{"compound": "GeSb2S4", "system": "isolated sheet, uniaxially strained in-plane by +2.4%, normal to a shortest lattice vector", "method": "rev-vdW-DF2", "E_strain [meV/atom]": 2.655, "uniaxial membrane stress (negative in compression) [N/m]": 1.913}
{"compound": "Li13Sn5", "space_group": "P-3m1", "system": "under uniaxial strain of +1.6% in the [1-100] direction", "method": "PET-OMAD-S (machine-learned potential)", "E_strain [meV/atom]": 0.624, "σ_uniaxial (tensile > 0) [GPa]": 0.712}
{"compound": "Hf3S4Se2", "space_group": "P-3m1", "system": "(0001) biaxial strain, ε = +2%", "method": "SevenNet-0+D3(BJ) (machine-learned potential)", "E_strain [meV/atom]": 7.803, "half-trace of the in-plane stress tensor (compression negative) [GPa]": 2.763}
{"compound": "Ti2C", "space_group": "Fd-3m", "system": "(001) biaxial strain, ε = -0.5%", "method": "PET-OMat-S (machine-learned potential)", "E_strain [meV/atom]": 0.283, "half-trace of the in-plane stress tensor (compression negative) [GPa]": -0.663}
{"compound": "Au3Pd2Cu2Al2", "space_group": "P3m1", "system": "under uniaxial strain of -0.75% in the [0001] direction", "method": "SevenNet-0 (machine-learned potential)", "E_strain [meV/atom]": 0.246, "σ_uniaxial (tensile > 0) [GPa]": -0.681}
{"compound": "wurtzite ZnTe", "space_group": "P63mc", "system": "-0.5% biaxial strain in the (0001) plane", "method": "PBE+D3(BJ)", "E_strain [meV/atom]": 0.476, "half-trace of the in-plane stress tensor (compression negative) [GPa]": -0.477}
{"compound": "CsAgF3", "space_group": "I4/mcm", "system": "(001) biaxial strain, ε = +1.6%", "method": "CHGNet 0.3.0 (machine-learned potential)", "E_strain [meV/atom]": 0.079, "half-trace of the in-plane stress tensor (compression negative) [GPa]": 0.123}
{"compound": "LuVHg", "space_group": "Fmm2", "system": "(010) biaxial strain, ε = -2%", "method": "PBEsol", "remark": "doubtful", "E_strain [meV/atom]": 11.00}
{"compound": "Ru4Ir3", "space_group": "P3m1", "system": "under uniaxial strain of +1.5% in the [11-20] direction", "method": "CHGNet 0.3.0 (machine-learned potential)", "E_strain [meV/atom]": 1.671, "σ_uniaxial (tensile > 0) [GPa]": 2.618}
{"compound": "shandite-type Co3In2S2", "system": "under +0.75% shear between [0001] and [11-20]", "method": "SevenNet-0 (machine-learned potential)", "E_strain [meV/atom]": 0.102, "shear stress component [GPa]": 0.274}
{"compound": "Si6GeC5", "space_group": "P31m", "system": "under uniaxial strain of -1.5% in the [11-20] direction", "method": "PET-MAD-S 1.6+D3(BJ) (machine-learned potential)", "E_strain [meV/atom]": 3.047, "σ_uniaxial (tensile > 0) [GPa]": -5.667}
{"compound": "tetragonal Cu2CdGeSe4", "system": "(110) biaxial strain, ε = +0.75%", "method": "PET-OMAD-S (machine-learned potential)", "E_strain [meV/atom]": 0.829, "half-trace of the in-plane stress tensor (compression negative) [GPa]": 0.775}
{"compound": "W2TeO9", "space_group": "Cmmm", "system": "under uniaxial strain of -1.2% in the [001] direction", "method": "PET-OMat-S (machine-learned potential)", "E_strain [meV/atom]": 3.787, "σ_uniaxial (tensile > 0) [GPa]": -6.705}
{"compound": "YScTa2O8", "space_group": "P2", "system": "+1.5% biaxial strain in the (001) plane, other dimensions held", "method": "PBEsol", "E_strain [meV/atom]": 5.322, "half-trace of the in-plane stress tensor (compression negative) [GPa]": 5.070}
{"compound": "CdZnO2", "space_group": "R3m", "system": "under +2.25% shear between [11-20] and [0001]", "method": "PET-OMat-S (machine-learned potential)", "E_strain [meV/atom]": 0.550, "shear stress component [GPa]": 0.518}
{"compound": "FePtNi2", "space_group": "Pmma", "system": "+1.2% uniaxial strain along [100]", "method": "EAM (force field)", "E_strain [meV/atom]": 0.655, "σ_uniaxial (tensile > 0) [GPa]": 1.446}
{"compound": "Cu7Ni", "space_group": "Fm-3m", "system": "(001) biaxial strain, ε = -2.4%", "method": "PET-OMat-S (machine-learned potential)", "E_strain [meV/atom]": 6.936, "half-trace of the in-plane stress tensor (compression negative) [GPa]": -4.207}
{"compound": "SiGe", "space_group": "Cm", "system": "(010) biaxial strain, ε = -0.8%", "method": "GFN1-xTB (tight binding)", "E_strain [meV/atom]": 1.408, "half-trace of the in-plane stress tensor (compression negative) [GPa]": -1.229}
{"compound": "InGa2As3", "space_group": "P3m1", "system": "+1.6% biaxial strain in the (10-10) plane", "method": "vdW-DF-C09", "E_strain [meV/atom]": 4.785, "half-trace of the in-plane stress tensor (compression negative) [GPa]": 1.857}
{"compound": "zinc-blende BeO", "system": "(111) biaxial strain, ε = +0.8%", "method": "PBE", "E_strain [meV/atom]": 1.319, "half-trace of the in-plane stress tensor (compression negative) [GPa]": 4.137}
{"compound": "GeSi2O6", "space_group": "C222", "system": "(100) biaxial strain, ε = +1.2%", "method": "PBEsol", "E_strain [meV/atom]": 2.182, "half-trace of the in-plane stress tensor (compression negative) [GPa]": 1.993}
{"compound": "Ga5PAs4", "space_group": "R3m", "system": "(0001) biaxial strain, ε = +1.5%", "method": "GFN1-xTB (tight binding)", "E_strain [meV/atom]": 3.887, "half-trace of the in-plane stress tensor (compression negative) [GPa]": 1.731}
{"compound": "Hf2ZrTiN4", "space_group": "P2/m", "system": "+2% (001) biaxial strain, out-of-plane dimension fixed", "method": "PET-OMat-S (machine-learned potential)", "E_strain [meV/atom]": 14.96, "half-trace of the in-plane stress tensor (compression negative) [GPa]": 10.16}
{"compound": "KLaSn2O6", "space_group": "P4/mmm", "system": "(001) biaxial strain, ε = +2.4%", "method": "PET-OMat-S (machine-learned potential)", "E_strain [meV/atom]": 13.22, "half-trace of the in-plane stress tensor (compression negative) [GPa]": 6.094}
{"compound": "MoCo", "space_group": "R-3m", "system": "(0001) biaxial strain, ε = +1.5%", "method": "EAM (force field)", "E_strain [meV/atom]": 4.331, "half-trace of the in-plane stress tensor (compression negative) [GPa]": 3.160}
{"compound": "2H-AgGaO2", "system": "(0001) biaxial strain, ε = -1.2%", "method": "PBE", "E_strain [meV/atom]": 3.453, "half-trace of the in-plane stress tensor (compression negative) [GPa]": -3.475}
{"compound": "PbCl2", "space_group": "Fm-3m", "system": "under uniaxial strain of +1.5% in the [110] direction", "method": "PBEsol", "E_strain [meV/atom]": 0.543, "σ_uniaxial (tensile > 0) [GPa]": 0.424}
{"compound": "NiCu2Al", "space_group": "Cmmm", "system": "(010) biaxial strain, ε = -3%", "method": "PET-OMat-S (machine-learned potential)", "E_strain [meV/atom]": 5.767, "half-trace of the in-plane stress tensor (compression negative) [GPa]": -2.958}
{"compound": "Na4BrCl3", "space_group": "Pm-3m", "system": "+4.5% biaxial strain in the (001) plane", "method": "PBEsol", "E_strain [meV/atom]": 12.65, "half-trace of the in-plane stress tensor (compression negative) [GPa]": 1.954}
{"compound": "monoclinic Cu2SnS3", "system": "(001) biaxial strain, ε = +1%", "method": "PET-OMat-S (machine-learned potential)", "E_strain [meV/atom]": 1.505, "half-trace of the in-plane stress tensor (compression negative) [GPa]": 1.169}
{"compound": "Mg3MnTe4", "space_group": "P-4m2", "system": "+2.25% (001) biaxial strain, out-of-plane dimension fixed", "method": "MACE-MPA-0 (machine-learned potential)", "E_strain [meV/atom]": 8.043, "half-trace of the in-plane stress tensor (compression negative) [GPa]": 1.613}
{"compound": "Fe4Co", "space_group": "Fmmm", "system": "under +4.5% shear between [100] and [010]", "method": "MEAM (force field)", "E_strain [meV/atom]": 9.364, "shear stress component [GPa]": 5.753}